{"compound": "K3RbCl5", "space_group": "C2/m", "method": "r2SCAN+rVV10", "net spin moment [μB per atom]": 0.00}